Simulation summary

Formula & Space group & System & Method & Remark & Isotropic hyperfine coupling constant of ¹⁷⁷Hf [MHz] & Dipolar ¹⁷⁷Hf hyperfine coupling constant T (A∥ = a$_{iso}$ + 2T) [MHz] \\
\hline
o-HfO$_{2}$ & Pca2$_{1}$ & Al$_\text{Hf}$-V$_\text{O}$ pair, charge +2, spin 1/2, on the O site with 4 Hf at a mean 2.18 Å, about C1 symmetry, nucleus: Hf with 7 O at 2.05 to 2.28 Å, 3.7 Å from the atom with the most spin & DD-PBE0 on HSE06 geometries & the electron may be partly the host's own; the isotropic part lacks core polarization & -6.54 & 0.25 \\
ordered Hf$_{0.5}$Zr$_{0.5}$O$_{2}$ & Pc & N$_\text{O}$-N$_\text{O}$ pair, polar orthorhombic phase, Hf and Zr in alternate (001) planes, charge +3, spin 1/2, on the O site with 2 Hf and 1 Zr at a mean 2.11 Å and the O site with 2 Hf and 2 Zr at a mean 2.19 Å, about C1 symmetry, nucleus: Hf with 6 O at 1.96 to 2.35 Å and 2 N at 2.21 to 2.70 Å, 2.7 Å from the atom with the most spin & DD-PBE0 on HSE06 geometries & the isotropic part lacks core polarization & 67.5 & 6.76 \\
alpha-quartz GeO$_{2}$ & P3$_{1}$21 & Al$_\text{Ge}$-Hf$_\text{Ge}$ pair, charge 0, spin 1/2, about C1 symmetry, nucleus: Hf with 4 O at 1.91 to 2.03 Å, part of the defect, 2.03 Å from the atom with the most spin & PBEsol on HSE06 geometries & HSE06, which gave the structure, may spread the hole too far; the isotropic part lacks core polarization & -19.5 & 4.87 \\